HISS run on L12 Fe3Pt in Pm-3m, no. 221, ruthenium incorporated on the iron sublattice, 1/24 substitution (remark: doubtful: the cell isn't fully relaxed) finished: density of states within about 0.4 eV of the Fermi energy = 0.350 states/eV per atom, spin polarization near EF = -47.76 %, net spin magnetization integrated over the cell = 78.08 μB, maximum spin magnetic moment on a single atom = 3.529 μB
HSE06 run on Sr2Pt3NiAl4 in C222, La substituting for Sr, 1 in 6 finished: density of states within about 0.4 eV of the Fermi energy = 0.426 states/eV per atom
PBEsol run on MgZrTiO5 in Cmc21, N substituting for O (site 5 of 5), 5% N (remark: doubtful) finished: calculated max. energy gap near EF = 1.802 eV
PBEsol run on In4Al2NP5 in Pm, Ge substituting for P (site 4 of 5), 1 in 10 finished: substitutional energy = 1.5 eV
LDA run on orthorhombic Ag2HgGeSe2Te2(110) slab in Fmm2, no. 42, 12.3 Å thick (remark: doubtful: the cells may differ in a second way, such as a distortion that only some of them made, so their differences needn't come from the stated change) finished: conduction band minimum below the vacuum level = 5.0 eV
PBEsol run on GaAl2In3P3Sb3 in Pmm2 finished: arithmetic mean of the Voigt and Reuss shear moduli = 29.88 GPa, polycrystalline Young's modulus (Hill) = 76.59 GPa, max. Γ phonon freq. (computed cell) = 396.4 1/cm, mixing energy relative to GaAl5P3Sb3 and GaIn5P3Sb3 in the Pmm2 structure = 2.503 meV/atom, Poisson's ratio (Voigt–Reuss–Hill average) = 0.281, Vickers hardness predicted by an empirical model = 4.512 GPa
r2SCAN run on tetragonal ZrPd6Bi in P4/mmm, no. 123 finished: density of states within about 0.4 eV of the Fermi energy = 0.410 states/eV per atom
HSE06 run on RhPtPd4, (001) film, about 13 Å thick (on the ordered crystal's own axes), with Ag for the outermost Pd (remark: doubtful) finished: work function Φ = 4.5 eV
r2SCAN run on monoclinic Ir3Se2Te4 in C2/m, no. 12 finished: density of states within about 0.4 eV of the Fermi energy = 0.192 states/eV per atom
r2SCAN run on Pt2Cu3 in Pm, neutral Pt vacancy (site 1 of 4), 30-atom cell finished: average outward relaxation of the first-neighbor shell around the defect = -0.052 Å, maximum host-atom displacement = 0.081 Å
PET-OMat-S (machine-learned potential) run on hexagonal titanium(II) sulfide in P63/mmc, no. 194, cobalt incorporated on the titanium sublattice, 1/18 substitution finished: substitutional energy = 2.7 eV
PBEsol run on orthorhombic Cu2TiSeTe2 in Cmc21, no. 36 finished: mean atomic volume = 20 Å³/atom
PBEsol run on cubic Ta3V in Fm-3m, no. 225 finished: calculated band-gap energy = 0.0 eV
LDA run on Hf3Si2 in P4/mbm, Cu substituting for Hf (6-fold site), 1 in 18 (remark: doubtful: it includes the strain energy of another functional's geometry) finished: substitutional energy = 3.0 eV
optPBE-vdW run on tetragonal LaY4Cu5 in P4/mmm, no. 123, lutetium incorporated on the yttrium sublattice (site 2 of 2), 1/16 substitution finished: density of states within about 0.4 eV of the Fermi energy = 0.790 states/eV per atom
HSE06 run on orthorhombic TiVO4(001) slab in Pmma, no. 51, 9.4 Å thick finished: total magnetic moment per atom = 0.2 μ_B/atom
r2SCAN+D4+SOC run on hexagonal SrAgP(11-20) slab in P63/mmc, no. 194, 4.4 Å thick (remark: doubtful: it includes the strain energy of another functional's geometry) finished: surface energy = 1.0 J m⁻²
HSEsol run on cubic ScZrIrAg in F-43m, no. 216, neutral vacant iridium site, supercell of 32 atoms finished: density of states within about 0.4 eV of the Fermi energy = 0.581 states/eV per atom
r2SCAN run on trigonal Ti3ZnCN in P-3m1, no. 164, neutral vacant carbon site, supercell of 48 atoms finished: average outward relaxation of the first-neighbor shell around the defect = 0.060 Å, maximum host-atom displacement = 0.062 Å
PBEsol run on Sc3Ir2Zn in P4/mmm, (101) surface, 9.1 Å film finished: surface energy = 2.2 J m⁻²
LDA run on hexagonal YNi2In(10-10) slab in P63/mmc, no. 194, 3.8 Å thick (remark: doubtful: it includes the strain energy of another functional's geometry) finished: surface energy = 1.8 J m⁻²
r2SCAN run on monoclinic MgCdZnS3 in C2, no. 5 finished: cell parameter a = 5.618 Å, unit-cell edge length b = 17.02 Å, c-axis lattice parameter = 3.972 Å
HSEsol run on monoclinic Cd3HgS3Se(010) slab in Cm, no. 8, 6.3 Å thick finished: ionisation energy = 6.5 eV
r2SCAN+D3(BJ)-ATM run on monoclinic GaAlS2Se in Cm, no. 8, neutral vacant sulfur site (2-fold site), 30-atom cell, μi = μi(pure element) finished: defect formation enthalpy ΔHf = 2.3 eV